| Crystal | Space group | Case | Method | Computed bandgap energy [eV] |
|---|---|---|---|---|
| (110) Au5AgZn4 surface | P4/mmm, No. 123 | 8.6 Å thick layer | DFT-PBEsol | 0.00 |